Simulation summary

orthorhombic Pd$_2$PtSi [Pnma] by r2SCAN → calculated E$_g$ 0.00 eV
ZrCoGa2Al3 [Cmmm], (112) surface, no spin by r2SCAN → vacuum work function 4.12 eV
Ti3TaNi12 [Im-3m] by r2SCAN → spin polarization of the current (negative for minority spin) 0.00 %, ħω_p (minimum over directions) 3.00 eV, largest principal value of the plasma frequency tensor 3.00 eV, ρ$_{0λ}$ 15.9 10⁻¹⁶ Ω m², ρλ along the best axis 15.9 10⁻¹⁶ Ω m², ρλ along the worst axis 15.9 10⁻¹⁶ Ω m²
tetragonal Mg$_3$Rh$_4$Pd$_2$Ga$_2$Sb [I4/mmm] by PBEsol → shear modulus 57 GPa, elastic modulus (E) 152 GPa
(10$\bar{1}$2) hexagonal KNbTe$_2$ surface [P6$_3$/mmc] by r2SCAN+rVV10 → vacuum work function 3.46 eV
(132) orthorhombic SrCuScS$_3$ surface [Cmcm] by r2SCAN → surface energy γ 0.70 J m-2
ZnBe2O3 [Cmc21] by HSE06 → calculated E$_g$ 5.81 eV
monoclinic CuSc$_{15}$Ge$_8$Se$_{32}$ [C2/m] by r2SCAN+rVV10 → net magnetic moment μ 0.00 Bohr magnetons per atom
tetragonal FeIr$_8$ [I4/mmm] by r2SCAN → B$_0$ 344 GPa
orthorhombic Sc$_2$SiSe [Cmcm], Vac$_\text{Se}^{0}$, Se-rich by r2SCAN → defect formation enthalpy ΔH$_f$ 4.37 eV
(310) orthorhombic Bi$_2$GeO$_5$ surface [Cmc2$_1$] by r2SCAN → E$_{vac}$ − E$_{VBM}$ 6.40 eV
(010) monoclinic GeSi$_{11}$C$_{12}$ surface [Pm], against: water by r2SCAN+rVV10 → IE (semilocal DFT) 5.92 eV, E$_{vac}$ − E$_{CBM}$ (semilocal DFT) 3.43 eV
tetragonal Sc$_4$Zr$_2$Ti$_3$Al$_{19}$ [P4/mmm] by r2SCAN (remark: the magnetic order is undecided) → maximum magnetic moment on an individual atom 0.46 Bohr magnetons, magnetization 0.03 T, magnitude of the spin polarisation of the Fermi-level density of states 5 %, lowest energy among non-FM spin configurations, referenced to FM 0.0 meV per magnetic atom
triclinic Li$_6$CdGe$_3$Te$_2$Se$_4$S$_4$ [P1] by HSE06 → calculated E$_g$ 2.12 eV
Ag4HgGe2S7 [Cc], (11-1) surface by r2SCAN (remark: may be polar) → surface energy γ 0.32 J m-2
orthorhombic Rb$_2$PdTe$_2$ [Immm] by DD-RSH-CAM with spin-orbit coupling → calculated DD-RSH-CAM E$_g$(min. direct) − E$_g$(fundamental) 1.06 eV
tetragonal W$_9$TlAs$_2$ [P4/mmm] by r2SCAN → net magnetic moment μ 0.00 Bohr magnetons per atom
trigonal BaSr$_2$La$_2$YTe$_6$ [P$\bar{3}$m1] by r2SCAN+rVV10 → ΔE$_f$ -1.88 eV/atom
rhombohedral SrSiF [R$\bar{3}$m] by HSE06 → calculated minimum vertical gap between the valence and conduction bands 1.77 eV
orthorhombic LuBiS$_3$ [Pnma] by r2SCAN+rVV10 → B$_0$ 67 GPa
orthorhombic ZnAlPSe [Pmn2$_1$] by r2SCAN → ρ$_{calc}$ 3.90 g/cm³, formation energy with respect to competing phases 13 meV per atom, cohesive energy E$_c$ 3.53 eV/atom
YZrPd2 [Amm2] by RPA on RPBE's orbitals, for r2SCAN's lowest face → surface energy in the random phase approximation 1.50 J m-2
rhombohedral Pb$_2$Sb$_3$O$_9$F [R$\bar{3}$] by HSE06+D3 → cell volume per atom 15.4 Å³ per atom
(100) cubic AgHF$_2$ surface [Pa$\bar{3}$] by r2SCAN → E$_{vac}$ − E$_{VBM}$ 6.80 eV